compound & space group & system & theory & remark & result \\
\hline
Cu$_{3}$Sn & Pmmn, orthorhombic & D0ₐ-type (b < c < a), shear on the (010) plane in the [001] direction, all other stresses relaxed to zero & RPBE & - & Cauchy shear stress at 13% shear strain 3.71 GPa; Cauchy shear stress at 14% shear strain 3.58 GPa; Cauchy shear stress at 17.5% shear strain 1.85 GPa \\
amorphous ternary oxide containing gallium and zinc in a mole ratio of 5 to 1 & - & O atom (bonded to 4 Ga; 3.10 Å from the defect) at interstitial H (charge -1; as H on metal; nearest metals Ga at 1.6 Å, Ga at 1.7 Å, Ga at 2.8 Å, Ga at 3.0 Å and Ga at 3.1 Å) & DFT-r2SCAN & such values missed their lab check; a learned potential made the glass; usually not the lowest form at this charge & ¹⁷O quadrupole coupling constant (C_Q) -1.42 MHz; quadrupole asymmetry parameter η 0.44 \\
amorphous Ru$_{37}$Ta$_{37}$N$_{26}$ with one Ru atom replaced by Zr & - & average over sites & DFT-r2SCAN & a learned potential made the glass & electrons lost by Zr according to Bader charge analysis 1.48 e; Bader region volume of the Zr atom 12.9 Å^3; m_Zr 0 μ_B; minimum interatomic distance to Zr 2.42 Å \\
Ag at the Σ9 (114)[1-10] symmetric tilt grain boundary in fcc Rh & - & one solute atom per 1.23 nm² & DFT-PBEsol & only its sign in r2SCAN was checked against measurements; the fracture surfaces are metastable & solute-induced change in the work of separation per solute atom in the Rice-Wang model, lowest-energy site on either fracture surface (negative = embrittling) -0.82 eV \\